r²SCAN+U predicts that monoclinic H2MnO7P2 [C2/c] has a volume per atom of 10.8 A^3/atom.
r2SCAN predicts that orthorhombic C2NiU [Amm2] has a density of 10.73 g/cc, a formation energy with respect to competing phases of 73 meV atom⁻¹, an atomisation energy per atom of 6.48 eV atom⁻¹ and a DOS at the Fermi level of 0.72 per eV per atom.
r2SCAN gives tetragonal BiCu2NaO4 [P4/nmm] a maximum altermagnetic spin splitting of 0.27 eV, an average altermagnetic spin splitting of 0.056 eV and an energy of the lowest non-altermagnetic order relative to the lowest altermagnetic order of 3.7 meV per magnetic atom.
r2SCAN gives orthorhombic B4Ru5U2 [Pbam] a theoretical bandgap energy of 0.00 eV.
r2SCAN gives orthorhombic AgZr [Cmcm] a heat of formation of 0.02 eV atom⁻¹.
r2SCAN predicts that rhombohedral Au12K3Si4 [R3m] has a heat of formation of -0.14 eV atom⁻¹.
r²SCAN+U gives orthorhombic Fe2NaO6Tl [Pmn2_1] a heat of formation of -1.26 eV atom⁻¹.
r2SCAN gives orthorhombic PdZn2Zr [Cmcm] a magnetic moment of 0.00 μ_B/atom.